Computed values

formula & case & method & remark & segregation energy from its most stable site in bulk Ir (negative if bound) (most stable site) [eV] \\
\hline
Zn solutes at the symmetric Σ11 (113)[1-10] tilt boundary in fcc Ir & GB solute coverage = 1.17 atoms nm⁻² & DFT-PBEsol & the same calculation in r2SCAN missed its lab check & -0.26 \\